Calculated properties

LDA run on RuAl, (110) film, about 12 Å thick, with Mg for the outermost Al finished: vacuum work function = 4.09 eV
PET-MAD-S 1.6 (machine-learned potential) run on zinc-blende cadmium telluride, neutral Te vacancy, 32-atom supercell, Te-rich conditions finished: ΔEf = 2.90 eV
PBE+D3 run on Bi₄Hg₂SrBa₃ (space group Cm) finished: N(E) within ~0.4 eV of EF = 0.274 states/eV per atom, formation energy referenced to the Ibam phases of Ba₂HgBi₂ and Sr₂HgBi₂ = 7.129 meV per atom
PET-OMat-S (machine-learned potential) run on SnCdSb₂ (space group R3m) finished: formation energy = 0.01 eV/atom